Formula, System, Method, Remark, "Core-level Al 2p3/2 binding energy (from the vacuum level of the adsorbate-free surface, calibrated to one measured line) [eV]"
bare α-Al2O3(0001), "surface Al atom (bonded to 3 O, and to N of the adsorbate; 0.4 Å above the adsorbate-free surface's top heavy atom) beside intact adsorbed benzotriazole, coverage 0.73 per nm²", HSE06 ΔSCF on r2SCAN+rVV10 geometries, "its lab check passed, but had no case like this; its calibration, in a metal, may not carry over", 78.24